Simulation summary

[PBEsol+DMFT] FeIr2Rh in I-4m2: largest screened d-shell local moment in the paramagnetic phase = 1.901 μ_B, largest instantaneous d-shell magnetic moment = 2.465 μ_B, quasiparticle mass enhancement = 2.691
[PBEsol+DMFT] Co2CrSe4 in P-42m, on the lattice of Co2CrS4: largest screened d-shell local moment in the paramagnetic phase = 0.654 μ_B, largest instantaneous d-shell magnetic moment = 2.075 μ_B, quasiparticle mass enhancement = 1.753
[PBEsol+DMFT] 2H-MoTe2: largest screened d-shell local moment in the paramagnetic phase = 0.019 μ_B, largest instantaneous d-shell magnetic moment = 1.787 μ_B
[PBEsol+DMFT] NbWSe2Te2 in P3m1: largest screened d-shell local moment in the paramagnetic phase = 0.285 μ_B, largest instantaneous d-shell magnetic moment = 1.736 μ_B, quasiparticle mass enhancement = 1.172
[PBEsol+DMFT] NbWAl in Imma: largest screened d-shell local moment in the paramagnetic phase = 0.134 μ_B, largest instantaneous d-shell magnetic moment = 1.744 μ_B, quasiparticle mass enhancement = 1.071
[PBEsol+DMFT] HfTi3S3Se5 in P3m1: largest screened d-shell local moment in the paramagnetic phase = 0.045 μ_B, largest instantaneous d-shell magnetic moment = 1.461 μ_B, quasiparticle mass enhancement = 1.109
[PBEsol+DMFT] hexagonal MnCoGe, +0.8% biaxial strain in the (10-10) plane: largest screened d-shell local moment in the paramagnetic phase = 3.183 μ_B, largest instantaneous d-shell magnetic moment = 3.412 μ_B
[PBEsol+DMFT] Sc3Ni2Zn in P4/mmm: largest screened d-shell local moment in the paramagnetic phase = 0.067 μ_B, largest instantaneous d-shell magnetic moment = 1.014 μ_B, quasiparticle mass enhancement = 1.106
[PBEsol+DMFT] HfTiCN in R3m: largest screened d-shell local moment in the paramagnetic phase = 0.044 μ_B, largest instantaneous d-shell magnetic moment = 1.478 μ_B, quasiparticle mass enhancement = 1.093
[PBEsol+DMFT] Co4Ni in Immm, -1.2% biaxial strain in the (100) plane: largest screened d-shell local moment in the paramagnetic phase = 0.851 μ_B, largest instantaneous d-shell magnetic moment = 1.634 μ_B, quasiparticle mass enhancement = 2.281
[PBEsol+DMFT] TiNiCuAl in F-43m, at 12 GPa: largest screened d-shell local moment in the paramagnetic phase = 0.106 μ_B, largest instantaneous d-shell magnetic moment = 1.631 μ_B, quasiparticle mass enhancement = 1.170
[PBEsol+DMFT] CoV in Pm-3m: largest screened d-shell local moment in the paramagnetic phase = 0.828 μ_B, largest instantaneous d-shell magnetic moment = 1.988 μ_B, quasiparticle mass enhancement = 2.251
[PBEsol+DMFT] MnFe2Sn in Fm-3m (remark: not the ground state): largest screened d-shell local moment in the paramagnetic phase = 2.998 μ_B, largest instantaneous d-shell magnetic moment = 3.271 μ_B
[PBEsol+DMFT] Ta7Cr in Cmmm: largest screened d-shell local moment in the paramagnetic phase = 0.428 μ_B, largest instantaneous d-shell magnetic moment = 1.972 μ_B, quasiparticle mass enhancement = 1.077
[PBEsol+DMFT] SrNiZnAl2 in I4mm: largest screened d-shell local moment in the paramagnetic phase = 0.052 μ_B, largest instantaneous d-shell magnetic moment = 0.922 μ_B, quasiparticle mass enhancement = 1.085
[PBEsol+DMFT] Fe5NiGa2 in I4/mmm: largest screened d-shell local moment in the paramagnetic phase = 1.922 μ_B, largest instantaneous d-shell magnetic moment = 2.394 μ_B